{"compound": "Ba2Mn3CuSb3Te", "space_group": "P4/nmm", "method": "HSE06", "calculated Eg^dir [eV]": 0.86, "calculated band gap with SOC [eV]": 0.74}
{"compound": "Cr5B3", "space_group": "I4/mcm", "method": "r2SCAN with the coupling to phonons", "γ (r2SCAN) [mJ/(mol K²)]": 20.11}
{"compound": "Ni2ZrO5", "space_group": "P2_1/c", "method": "r2SCAN+U", "formation energy per atom [eV atom⁻¹]": -1.92}
{"compound": "Ag2Sn2Te3", "space_group": "P2_1/c", "method": "r2SCAN+rVV10", "rigidity modulus [GPa]": 10, "Young's modulus (Y) [GPa]": 29}
{"compound": "Fe11O16", "space_group": "R-3m", "method": "r2SCAN+U", "atomic volume [Å^3/atom]": 11.2}
{"compound": "Y2SnSe4", "space_group": "C2/m", "method": "r2SCAN+rVV10", "theoretical density [g/cm3]": 5.00, "decomposition energy (negative if stable) [meV atom⁻¹]": 42, "cohesive energy (E_coh) [eV atom⁻¹]": 4.94}
{"compound": "HfTi2C2", "space_group": "R-3m", "method": "r2SCAN", "bulk modulus B0 [GPa]": 162}
{"compound": "CuHgO2", "space_group": "I4_1/a", "method": "HSE06", "HSE06 mean altermagnetic band splitting [eV]": 0.083}
{"compound": "CsPbBi", "space_group": "C2221", "method": "r2SCAN", "net magnetization [μB per atom]": 0.00}
{"compound": "LaNiO2", "space_group": "C2/m", "method": "r2SCAN+U", "calculated Eg^dir [eV]": 2.37}
{"compound": "NaAl(CO3)2", "space_group": "R-3", "method": "r2SCAN", "theoretical density [g/cm3]": 2.91, "cohesive energy (E_coh) [eV atom⁻¹]": 5.78}
{"compound": "Ca2La6YNi3N9", "space_group": "C2/m", "system": "(100) surface", "method": "r2SCAN", "E_surf [J/m2]": 0.65}
{"compound": "La3Sn", "space_group": "Pm-3n", "method": "r2SCAN", "remark": "the magnetic order is undecided", "net magnetization [μB per atom]": 0.29}
{"compound": "NdRu2O5", "space_group": "Pnma", "method": "r2SCAN", "atomic volume [Å^3/atom]": 11.4}
{"compound": "LaNdAcMnPO3Te", "space_group": "P4/nmm", "method": "HSE06", "atomic volume [Å^3/atom]": 20.9}
{"compound": "Cu4ZnS3", "space_group": "C2", "method": "AFQMC on cohesion (with the RPA's size correction)", "E_coh (AFQMC) [eV atom⁻¹]": 3.47, "correlation fraction of the cohesive energy (E_coh^corr/E_coh) [%]": 52}
{"compound": "DyNiPtO4", "space_group": "P1", "method": "r2SCAN+U", "atomic volume [Å^3/atom]": 11.9}
{"compound": "CoPt2IrTe6", "space_group": "P2/m", "method": "r2SCAN+rVV10", "atomic volume [Å^3/atom]": 23.4}
{"compound": "TaWO5", "space_group": "C2/c", "method": "r2SCAN+U", "rigidity modulus [GPa]": 106, "Young's modulus (Y) [GPa]": 275}
{"compound": "Li3VO4", "space_group": "Pmn21", "method": "r2SCAN", "bulk modulus B0 [GPa]": 70}
{"compound": "GeSbSe4", "space_group": "P-1", "method": "r2SCAN+rVV10", "net magnetization [μB per atom]": 0.00}
{"compound": "Mo3CrRh11Pt", "space_group": "Amm2", "method": "r2SCAN+DMFT at 600 K with a fixed double counting", "DMFT magnetic-ion character of the band-edge states (lesser of the two edge values, 0 if there is no gap or a broad band defines it) [%]": 0.00}
{"compound": "IrWSe5", "space_group": "P1", "method": "r2SCAN+rVV10", "atomic volume [Å^3/atom]": 21.9}
{"compound": "Zr5Ga2Sb2", "space_group": "Cmce", "system": "(100) surface", "method": "r2SCAN", "E_surf [J/m2]": 0.87}